monoclinic Cu2HgSiTe3S [Cm, #8], fluorine-for-sulfur substitution by r2SCAN+rVV10 with HSE06 band edges (remark: further charges may be stable) => transition level above valence band (+1/-1) 0.71 eV, transition level below conduction band (+1/-1) 0.07 eV
GaTeCl [Pnnm], interstitial H by HSE => transition level above valence band (+1/-1) 1.86 eV, transition level below conduction band (+1/-1) 1.17 eV